{"compound": "a-InGaO (In:Ga = 1:5)", "system": "Ga atom (bonded to 5 O; 3.58 Å from the defect) at an O vacancy holding one H (charge +1; as H on metal; the missing O was bonded to 4 Ga; nearest metals Ga at 1.9 Å, Ga at 2.2 Å, Ga at 2.3 Å, Ga at 2.5 Å and Ga at 3.3 Å)", "method": "LAK on r²SCAN geometries", "remark": "such values missed their lab check; a learned potential made the glass", "C_Q(⁷¹Ga) [MHz]": -24.5}